{"formula": "In₄N₃Sb", "sg": "Pmm2", "xc": "HSE06", "lowest optical phonon at the zone centre (negative if imaginary) [cm⁻¹]": 57.38}
{"formula": "Al2O3", "sg": "Cmc21", "case": "+2% biaxial strain in the (001) plane", "xc": "r2SCAN", "lowest optical phonon at the zone centre (negative if imaginary) [cm⁻¹]": 174.6, "mean lattice thermal conductivity at 300 K [W/(m K)]": 41.08, "mean lattice thermal conductivity at 300 K with a single isotope of each element [W/(m K)]": 41.17, "measured": "unstrained Al2O3 (phase not stated): thermal conductivity 0.29 W/(cm K) (ceramic, 293 K, 99% pure)"}
{"formula": "intermetallic HfPd₆Cd", "sg": "P4/mmm", "case": "on the lattice of HfPd6In", "xc": "r2SCAN", "lowest optical phonon at the zone centre (negative if imaginary) [cm⁻¹]": 89.38}
{"formula": "intermetallic Mg₂In", "sg": "Immm", "xc": "PBEsol", "lowest optical phonon at the zone centre (negative if imaginary) [cm⁻¹]": 94.09, "electron-phonon coupling constant λ": 0.338, "electrons' mean free path at 300 K [nm]": 19.78}
{"formula": "intermetallic BaMg₂Cu₂", "sg": "I4/mmm", "case": "-0.75% uniaxial strain along [001]", "xc": "HSE06", "lowest optical phonon at the zone centre (negative if imaginary) [cm⁻¹]": 86.80}
{"formula": "rubidium lithium bromide (RbLiBr₂)", "sg": "Immm", "case": "+1.5% uniaxial strain along [100]", "xc": "r2SCAN", "lowest optical phonon at the zone centre (negative if imaginary) [cm⁻¹]": 27.22, "mean electronic relative permittivity": 2.595, "long-wavelength refractive index (mean over directions)": 1.611}
{"formula": "lanthanum nickel germanide (LaNi₂Ge₂)", "sg": "I4/mmm", "xc": "PET-OMAD-S (machine-learned potential)", "lowest optical phonon at the zone centre (negative if imaginary) [cm⁻¹]": 58.51}
{"formula": "Cs₄Na₂Li₂TeSe₃", "sg": "Fmm2", "xc": "PBEsol", "lowest optical phonon at the zone centre (negative if imaginary) [cm⁻¹]": 41.33}
{"formula": "LaLuY2O6", "sg": "Pm", "case": "+1% uniaxial strain along [100]", "xc": "PBEsol", "lowest optical phonon at the zone centre (negative if imaginary) [cm⁻¹]": 80.43, "mean electronic relative permittivity": 4.640, "long-wavelength refractive index (mean over directions)": 2.154}
{"formula": "Ba₄PBiO", "sg": "I4mm", "case": "+2.25% shear strain between [100] and [001]", "xc": "HSE06", "lowest optical phonon at the zone centre (negative if imaginary) [cm⁻¹]": 32.53}
{"formula": "intermetallic Sc₄Au₆LiCu", "sg": "I4mm", "xc": "PBEsol", "lowest optical phonon at the zone centre (negative if imaginary) [cm⁻¹]": 38.41}
{"formula": "GeTiO₄", "sg": "Cc", "case": "-2% biaxial strain in the (100) plane", "xc": "HSE12", "lowest optical phonon at the zone centre (negative if imaginary) [cm⁻¹]": 22.45}
{"formula": "hafnium titanium nitride (HfTi₂N₂)", "sg": "Immm", "case": "at 2.5 GPa", "xc": "HSE06", "lowest optical phonon at the zone centre (negative if imaginary) [cm⁻¹]": 159.3}
{"formula": "K4ZnSb2", "sg": "R-3m", "xc": "r2SCAN+D4", "lowest optical phonon at the zone centre (negative if imaginary) [cm⁻¹]": 25.78, "mean electronic relative permittivity": 4.684, "long-wavelength refractive index (mean over directions)": 2.164}
{"formula": "VGe2", "sg": "I4/mmm", "xc": "AM05", "lowest optical phonon at the zone centre (negative if imaginary) [cm⁻¹]": 175.8}
{"formula": "intermetallic Ti₆AgAl", "sg": "P6̄m2", "xc": "PET-OMat-S (machine-learned potential)", "lowest optical phonon at the zone centre (negative if imaginary) [cm⁻¹]": 112.7}
{"formula": "GaAlAsSb", "sg": "Pmc2₁", "xc": "LDA", "lowest optical phonon at the zone centre (negative if imaginary) [cm⁻¹]": 48.35}
{"formula": "Y2CuO2", "sg": "I4/mmm", "xc": "PBEsol", "lowest optical phonon at the zone centre (negative if imaginary) [cm⁻¹]": 67.98}
{"formula": "intermetallic MgPt₂Al", "sg": "P4/mmm", "xc": "MACE-MPA-0 (machine-learned potential)", "lowest optical phonon at the zone centre (negative if imaginary) [cm⁻¹]": 64.11}
{"formula": "GdFClI", "sg": "R3m", "xc": "rVV10", "lowest optical phonon at the zone centre (negative if imaginary) [cm⁻¹]": 76.26}
{"formula": "MgCd₄Se₂Te₃", "sg": "R3m", "case": "at 2 GPa", "xc": "r2SCAN", "lowest optical phonon at the zone centre (negative if imaginary) [cm⁻¹]": 20.12}
{"formula": "K2ZnGeCl6", "sg": "R3", "xc": "B3LYP", "lowest optical phonon at the zone centre (negative if imaginary) [cm⁻¹]": 36.10}
{"formula": "Ni2WCu", "sg": "P4/mmm", "xc": "PET-OMAD-S (machine-learned potential)", "lowest optical phonon at the zone centre (negative if imaginary) [cm⁻¹]": 127.7}
{"formula": "PtAu3", "sg": "C2/m", "xc": "HSE06", "lowest optical phonon at the zone centre (negative if imaginary) [cm⁻¹]": 62.66}